Simulation summary

Task: estimate the scalar-relativistic LDA result for a pair of neutral Li and Na atoms in vacuum (lowest state found, referenced to the free atoms) (remark: not checked against measurements).
Answer: interaction energy at a separation of 1.2 Å 5.194 eV, interaction energy at a separation of 1.3 Å 3.704 eV, interaction energy at a separation of 1.4 Å 2.688 eV, interaction energy at a separation of 1.5 Å 1.946 eV, interaction energy at a separation of 1.6 Å 1.369 eV and interaction energy at a separation of 1.8 Å 0.506 eV

Q: What does DFT (r2SCAN) give for an Os-for-Al substitution in α-Al2O3 (total spin moment of 2 μB in the +1 charge state and 1 μB in the 0 charge state) (remark: such values missed their lab check)?
A: The E_rel (q = +1, from the q = 0 geometry) is 1.00 eV, the Huang–Rhys factor for lattice relaxation after the charge-state change 0 → +1, evaluated in charge state +1 is 12, the effective mode energy in charge state +1, one-dimensional +1/0 configuration coordinate is 76 meV, the E_rel (q = 0, from the q = +1 geometry) is 1.03 eV, the Huang–Rhys factor for lattice relaxation after the charge-state change +1 → 0, evaluated in charge state 0 is 12 and the effective mode energy in charge state 0, one-dimensional +1/0 configuration coordinate is 75 meV.

Q: What does ωB97X-D3(BJ) give for the transition structure of the gas-phase Al(CH3)3 + SiF(OH)(OSiH3)2 → Al(OSiF(OSiH3)2)(CH3)2 + CH4 reaction (singlet path; second reactant: a molecular model of a silanol beside a fluoride; surface modeled: silica)?
A: The imag. freq. (abs. value) is 1078 cm^-1, the Al···H separation in the additional bonding contact between the reactants is 1.83 angstrom, the Al-H MBO (additional reactant–reactant bond) is 0.14 and the Hirshfeld charge of the first reactant fragment is -0.01 e.

Q: What does DD-r2SCAN give for a Hf interstitial in Si (total spin moment of 3 μB in the +1 charge state and 2 μB in the 0 charge state) (remark: the spin is unsure; from an extrapolated curve; such barriers missed their lab check, and real ones can be far lower)?
A: The classical e⁻ capture barrier (CCD curve crossing, q_initial = +1) is 0.30 eV.